Simulation summary

Calculations on tungsten thermal ALD on the W(110) surface by alternating W(CH3)6 and CH3CH2OH pulses (doses: 10 Pa for 2 s then 100 Pa for 10 s, with 5 s purges) with a mean-field microkinetic model on optB88-vdW//rev-vdW-DF2 (worse than guessing on published processes) (remark: this model missed its lab check; the model has no sink for the precursor's carbon, so any that stays limits growth; saturation is unsure, as dense layers rebuild the surface; no growth of W, with solid C favoured; that may be false, as this functional puts deposition too far uphill) yield a net W GPC at 100 °C of 0.00 atoms/nm², a net W GPC at 200 °C of 0.00 atoms/nm², a net W GPC at 300 °C of 0.00 atoms/nm² and a net W GPC at 400 °C of 0.00 atoms/nm².